Within DFT (r2SCAN), Np3LiRb2O12 (#166) is found to have an average Bader charge of Rb of 0.93 e, an average Bader charge of Li of 0.92 e, an average Bader charge of Np of 2.97 e and an average Bader charge of O of -0.97 e.
Nb7B4C4 (#71) was studied in DFT (r2SCAN), where its average Bader charge of Nb equals 1.57 e, its average Bader charge of B equals -0.89 e and its average Bader charge of C equals -1.86 e.
MnNiMg14O16 (#47) was studied in r2SCAN+U, where its average Bader charge of Mg equals 1.74 e, its average Bader charge of Ni equals 1.23 e, its average Bader charge of Mn equals 1.47 e and its average Bader charge of O equals -1.70 e.
Within DFT (r2SCAN), Tc2ScU (#123) is found to have an average Bader charge of U of 0.69 e, an average Bader charge of Sc of 1.48 e and an average Bader charge of Tc of -1.09 e.
Within r2SCAN+U, NiV11O18 (P1) is found to have an average Bader charge of Ni of 1.31 e, an average Bader charge of V of 1.97 e and an average Bader charge of O of -1.28 e.
Within DFT (r2SCAN), Ga2ZnAuSc4 (#166) is found to have an average Bader charge of Sc of 1.49 e, an average Bader charge of Au of -1.94 e, an average Bader charge of Zn of -1.13 e and an average Bader charge of Ga of -1.44 e.
Ag5KCl6 (#12) was studied in DFT (r2SCAN), where its average Bader charge of K equals 0.84 e, its average Bader charge of Ag equals 0.61 e and its average Bader charge of Cl equals -0.65 e.
Within DFT (r2SCAN), Ir6VNb (#187) is found to have an average Bader charge of Nb of 1.64 e, an average Bader charge of V of 1.41 e and an average Bader charge of Ir of -0.51 e.
Within r2SCAN+rVV10, C12H14AgF6N6Sb (#15) is found to have an average Bader charge of Ag of 0.61 e, an average Bader charge of Sb of 3.39 e, an average Bader charge of C of 0.57 e, an average Bader charge of N of -1.27 e, an average Bader charge of H of 0.08 e and an average Bader charge of F of -0.73 e.
AuCu2Si (#47) was studied in DFT (r2SCAN), where its average Bader charge of Cu equals 0.15 e, its average Bader charge of Au equals -0.55 e and its average Bader charge of Si equals 0.25 e.
Ir9LaCa2 (#166) was studied in DFT (r2SCAN), where its average Bader charge of Ca equals 1.39 e, its average Bader charge of La equals 1.66 e and its average Bader charge of Ir equals -0.49 e.
InRh2Mg (#225) was studied in DFT (r2SCAN), where its average Bader charge of Mg equals 1.60 e, its average Bader charge of Rh equals -1.06 e and its average Bader charge of In equals 0.51 e.